Computed values

We ran OFR2 on tetragonal BaRu2SiP in No. 107 (-2% [001] uniaxial strain) and found that its V/N is 19.4 Å³ per atom.
When MoNiAg2Al6 in Amm2 (-1% uniaxial strain along [100]) is calculated with EAM (force field) (remark: doubtful: it relaxed to a cell whose proportions differ from the given one's by over 8%), the V/N is 16.8 Å³ per atom.
We ran PET-OMAD-S (machine-learned potential) on BaNiCl6 in R-3m (at 2 GPa) and found that its V/N is 21.9 Å³ per atom.
We ran vdW-DF2 on orthorhombic ordered Sn0.75Ge0.25O2 in No. 21 and found that its V/N is 14.6 Å³ per atom.